| Compound | Symmetry | System | lab value | Functional | Ionization potential [eV] |
|---|---|---|---|---|---|
| (011) orthorhombic TlFeBr3 surface | Pnma, no. 62 | - | - | r2SCAN+rVV10 | 5.20 |
| ScInN2 | Pmc21 | (010) surface | - | r²SCAN | 5.31 |
| (101) orthorhombic SrCuScTe3 surface | Pnma, no. 62 | - | - | r²SCAN | 4.83 |
| PbTi(BO3)2 | R-3 | (0001) surface | - | r²SCAN | 5.31 |
| (010) monoclinic Na2Y2B2TeO10 surface | P21/c, no. 14 | - | - | r2SCAN+rVV10 | 5.75 |
| SiTeS | P-1 | (001) surface | - | r²SCAN | 5.91 |
| (0001) rhombohedral K4CdAs2 surface | R-3m, no. 166 | - | - | r²SCAN | 2.66 |
| (110) columbite-type tin dioxide surface | - | - | SnO2 (P42/mnm): ionisation energy 7.9 eV (valence band maximum relative to vacuum) | r²SCAN | 7.47 |
| rhombohedral Sn2O3 (tin sesquioxide) | R-3, no. 148 | (0001) face | - | r2SCAN+rVV10 | 5.62 |
| (110) cubic MgMo2O4 surface | Fd-3m, no. 227 | - | - | r2SCAN+U | 4.00 |
| (110) tetragonal Sc2WO6 surface | P42/mnm, no. 136 | - | - | r²SCAN | 7.37 |
| monoclinic V5S8 (pentavanadium octasulfide) | C2/m, no. 12 | (11-1) face | - | r²SCAN | 5.52 |